non-crystalline In–Ga–Zn oxide with [In]:[Ga]:[Zn] = 5:1:6, Zn atom (bonded to 4 O; 2.78 Å from the defect) at an O vacancy (charge +2; the missing O was bonded to 1 In and 2 Zn; nearest metals In at 2.2 Å, Zn at 2.7 Å, Zn at 2.8 Å, Zn at 2.8 Å and Zn at 3.0 Å); r2SCAN (remark: not checked against measurements; a learned potential made the glass; includes a lasting rearrangement of the glass; without the cell's charged background, about 0.2 eV higher per unit of positive charge; with the core hole its sign may differ); initial-state Zn 1s binding-energy shift (relative to its element's mean in the defect-free film) 0.76 eV; initial-state Zn 1s binding-energy shift (relative to the same atom without the defect) 0.67 eV
Co_i in amorphous Zr₂Al₂O₇, Fermi level at mid-gap; r2SCAN (remark: not checked against measurements; a learned potential made the glass); most stable charge state 2 e
vitreous GeSe₂, reaction Se-Se + HBr → Se-Br + H-Se of one molecule with one Se-Se bond, at one 2.36 Å bond picked as typical, with the attacked Se bonded to 1 Ge and 1 Se, and the leaving Se to 1 Se and 1 Ge at an angle of 101° to the bond; PBE0-D3(BJ) on r2SCAN+rVV10 geometries (remark: the same calculation in r2SCAN+rVV10 missed its lab check on reaction energies; a learned potential made the glass); reaction energy (from the free gas and the empty glass, negative if favourable) 0.24 eV
[Rh(C₃H₄N₂)(H₂O)₅]³⁺ in aqueous solution, octahedral, singlet, ligand bound by 1 ring N, protonated at ring N; ligand, in any protonation state: imidazole; ωB97M-V/SMD//B3LYP-D4 with 12 explicit outer waters; total intrinsic atomic orbital charge on the outer waters 0.85 e